Compound; System; Theory; Remark; Result
ZrSi2 grown by three-step thermal ALD on Si-terminated ZrSi2(021) (indexed with c < a < b) from ZrF4, SiCl4 and H2 in that order; doses: 10 Pa for 2 s then 100 Pa for 10 s then 100 Pa for 10 s, with 5 s purges; a mean-field microkinetic model on RPBE//rev-vdW-DF2 (worse than guessing on published processes); "this model missed its lab check; some by-products' volatility is assumed; no growth of ZrSi2; that may be false, as this functional puts deposition too far uphill"; "net Si growth per cycle at 100 °C 0.00 atoms/nm²; net Zr growth per cycle at 100 °C 0.00 atoms/nm²; net Si growth per cycle at 200 °C 0.00 atoms/nm²; net Zr growth per cycle at 200 °C 0.00 atoms/nm²; net Si growth per cycle at 300 °C 0.00 atoms/nm²; net Zr growth per cycle at 300 °C 0.00 atoms/nm²"
thermal ALD of Ti5Si3 on Si/Ti-terminated Ti5Si3(0001) using TiF4, SiH4 and H2 in sequence; doses: 10 Pa for 2 s then 100 Pa for 10 s then 100 Pa for 10 s, with 5 s purges; a mean-field microkinetic model on optB88-vdW//rev-vdW-DF2 (worse than guessing on published processes); "this model missed its lab check; some by-products' volatility is assumed; no growth of Ti5Si3; that may be false, as this functional puts deposition too far uphill"; "net Si growth per cycle at 200 °C 0.095 atoms/nm²; net Ti growth per cycle at 200 °C 0.11 atoms/nm²"
thermally driven atomic layer deposition of TiSi2 on TiSi2(111) (C54 phase, Si termination) with the [Ti(N(CH3)2)4] half-cycle followed by the SiH3Cl half-cycle; doses: 10 Pa for 2 s then 100 Pa for 10 s, with 5 s purges; a mean-field microkinetic model on optB88-vdW//rev-vdW-DF2 (worse than guessing on published processes); "this model missed its lab check; growth from the precursor alone may be false; the model has no sink for the precursor's carbon, so any that stays limits growth; saturation is unsure, as dense layers rebuild the surface; no growth of TiSi2, with solid SiC favoured; that may be false, as this functional puts deposition too far uphill; the precursor alone deposits more if its residues can form a compound"; "net Si growth per cycle at 200 °C 0.00 atoms/nm²; net Ti growth per cycle at 200 °C 0.00 atoms/nm²; net Si growth per cycle at 300 °C 0.00 atoms/nm²; net Si growth per cycle at 400 °C 0.00 atoms/nm²; net Ti growth per cycle at 400 °C 0.00 atoms/nm²"
thermal ALD of TaSi2 on Si-terminated TaSi2(10-12) from TaH3Cp2, then SiCl4, then H2; doses: 10 Pa for 2 s then 100 Pa for 10 s then 100 Pa for 10 s, with 5 s purges; a mean-field microkinetic model on r2SCAN+rVV10//rev-vdW-DF2 (worse than guessing on published processes); "this model missed its lab check; the model has no sink for the precursor's carbon, so any that stays limits growth; saturation is unsure, as dense layers rebuild the surface; no growth of TaSi2, with solid SiC favoured; that may be false, as this functional puts deposition too far uphill"; "net Si growth per cycle at 300 °C 0.00 atoms/nm²; net Ta growth per cycle at 300 °C 0.00 atoms/nm²; net Si growth per cycle at 400 °C 0.00 atoms/nm²; net Ta growth per cycle at 400 °C 0.00 atoms/nm²"